{"compound": "Si-O hydrolysis step in acidic wet etching of low-k OSG (modeled by the Si(CH3)3-OH cluster) with aqueous H3O⁺", "system": "3 further explicit waters, etchant at 1 mol/L, direct path with no adduct", "method": "PBE0-D3(BJ)/SMD//B3LYP-D4", "remark": "this method missed its lab check; a structure keeps a stray imaginary mode; probably too high, as the hydronium must stay beside the bond", "Gibbs energy of the product complex relative to the separated reactants (25 °C) [kJ/mol]": 20.9}
{"compound": "the aqueous cleavage of the Mo-O bond of MoO2(OH)-OMoO2OH (a cluster model of MoO3) by H3PO4", "system": "4 further explicit waters, etchant at 1 mol/L, a path on which the metal first binds the new group", "method": "ωB97M-V/SMD//B3LYP-D4", "remark": "this method missed its lab check; includes the metal's uptake of water; the metal may hold too few waters; forms with a further bridge, which can be much lower, were left out", "Gibbs energy of the product complex relative to the separated reactants (25 °C) [kJ/mol]": -1.7}
{"compound": "attack of aqueous HF2⁻, accompanied by NH4⁺, that breaks the Ge–Ge bond of the Ge cluster model GeH(OH)2-GeH3", "system": "3 further explicit waters, etchant at 1 mol/L, its parts already together, associative path", "method": "r2SCAN-D4/SMD//B3LYP-D4", "remark": "this method missed its lab check", "Gibbs energy of the product complex relative to the separated reactants (25 °C) [kJ/mol]": -8.9}
{"compound": "the aqueous cleavage of the Si-N bond of Si(OSiH3)(NH2)2-NHSiH3 (a cluster model of silicon oxynitride) by two HF", "system": "3 further explicit waters, etchant at 1 mol/L, its parts already together, associative path", "method": "ωB97M-V/SMD//B3LYP-D4", "remark": "this method missed its lab check", "Gibbs energy of the product complex relative to the separated reactants (25 °C) [kJ/mol]": -139.3}
{"compound": "the aqueous cleavage of the Si-N bond of Si(OH)3-NHSi(OH)3 (a cluster model of silicon nitride) by water (helped by NH3)", "system": "3 further explicit waters, etchant at 1 mol/L, associative path", "method": "ωB97M-V/C-PCM//B3LYP-D4", "remark": "this method missed its lab check", "Gibbs energy of the product complex relative to the separated reactants (25 °C) [kJ/mol]": -13.4}
{"compound": "aqueous cleavage of the Ge-O bond of Ge(GeH3)3-OH (a cluster model of germanium) by F⁻", "system": "3 further explicit waters, etchant at 1 mol/L, associative path", "method": "LC-ωPBE-D3(BJ)/SMD//B3LYP-D4", "remark": "this method missed its lab check", "Gibbs energy of the product complex relative to the separated reactants (25 °C) [kJ/mol]": 83.1}
{"compound": "aqueous reaction of H3PO4 with Si(NH2)2(OH)–NHSiH3 (a molecular model of silicon nitride) to cleave the Si–N linkage", "system": "1 further explicit water, etchant at 1 mol/L, associative path", "method": "ωB97M-V/SMD//B3LYP-D4", "remark": "this method missed its lab check", "Gibbs energy of the product complex relative to the separated reactants (25 °C) [kJ/mol]": -55.0}
{"compound": "the aqueous cleavage of the Ge-Ge bond of GeH2(GeH3)-GeH3 (a cluster model of germanium) by HF2⁻", "system": "4 further explicit waters, etchant at 1 mol/L, direct path with no adduct", "method": "LC-ωPBE-D3(BJ)/SMD//B3LYP-D4", "remark": "this method missed its lab check; a structure keeps a stray imaginary mode", "Gibbs energy of the product complex relative to the separated reactants (25 °C) [kJ/mol]": 32.6}
{"compound": "aqueous-phase Hf–O bond breaking by HCl in the Hf(OH)3-OTi(OH)3 cluster modelling doped or mixed-composition HfO2", "system": "3 further explicit waters, etchant at 1 mol/L, its parts already together, a path on which the metal first binds the new group", "method": "ωB97M-V/SMD//B3LYP-D4", "remark": "this method missed its lab check; includes the metal's uptake of water; the metal may hold too few waters; forms with a further bridge, which can be much lower, were left out", "Gibbs energy of the product complex relative to the separated reactants (25 °C) [kJ/mol]": -67.1}
{"compound": "aqueous HF cleavage of the B-N bond of the B(NH2)2-NHB(NH2)2 cluster, a model of boron nitride", "system": "3 further explicit waters, etchant at 1 mol/L, associative path", "method": "DLPNO-CCSD(T)/CBS//B3LYP-D4 plus ωB97M-V/SMD solvation", "remark": "this method missed its lab check", "Gibbs energy of the product complex relative to the separated reactants (25 °C) [kJ/mol]": -42.4}
{"compound": "the aqueous cleavage of the Si-Si bond of SiH(SiH3)2-SiH3 (a cluster model of silicon) by OH⁻", "system": "no further explicit waters, etchant at 1 mol/L, associative path", "method": "ωB97M-V/C-PCM//B3LYP-D4", "remark": "this method missed its lab check; with so few waters the separated reactants lie too high, so the etchant seems too reactive", "Gibbs energy of the product complex relative to the separated reactants (25 °C) [kJ/mol]": -99.5}
{"compound": "the aqueous cleavage of the Si-O bond of Si(OH)F2-OSiH3 (a cluster model of SiO2) by water", "system": "1 further explicit water, in pure water, associative path", "method": "ωB97M-V/SMD//B3LYP-D4", "remark": "this method missed its lab check", "Gibbs energy of the product complex relative to the separated reactants (25 °C) [kJ/mol]": 20.9}
{"compound": "aqueous cleavage of the Hf-O bond in Hf(OH)3-OAl(OH)2(H2O) (cluster model of doped or mixed HfO2) by H2O2 with its O-O bond intact", "system": "3 further explicit waters, etchant at 1 mol/L, a path on which the metal first binds the new group", "method": "ωB97M-V/SMD//B3LYP-D4", "remark": "this method missed its lab check; includes the metal's uptake of water; the metal may hold too few waters; forms with a further bridge, which can be much lower, were left out", "Gibbs energy of the product complex relative to the separated reactants (25 °C) [kJ/mol]": -76.5}
{"compound": "aqueous-phase scission of the titanium–oxygen bond in TiF3-OTi(OH)3 (a molecular model for TiO2) by H3PO4", "system": "3 further explicit waters, etchant at 1 mol/L, a path on which the metal first binds the new group", "method": "ωB97M-V/C-PCM//B3LYP-D4", "remark": "this method missed its lab check; includes the metal's uptake of water; the metal may hold too few waters; forms with a further bridge, which can be much lower, were left out", "Gibbs energy of the product complex relative to the separated reactants (25 °C) [kJ/mol]": -30.9}
{"compound": "the aqueous cleavage of the Si-Si bond of Si(OH)3-Si(GeH3)3 (a cluster model of SiGe) by HF", "system": "3 further explicit waters, etchant at 1 mol/L, associative path", "method": "PBE0-D3(BJ)/SMD//B3LYP-D4", "remark": "this method missed its lab check", "Gibbs energy of the product complex relative to the separated reactants (25 °C) [kJ/mol]": -83.2}
{"compound": "breaking of the Si–H bond in SiH(OH)2-H by aqueous OH⁻", "system": "3 further explicit waters, etchant at 1 mol/L, associative path", "method": "PBE0-D3(BJ)/SMD//B3LYP-D4", "remark": "this method missed its lab check", "Gibbs energy of the product complex relative to the separated reactants (25 °C) [kJ/mol]": -93.6}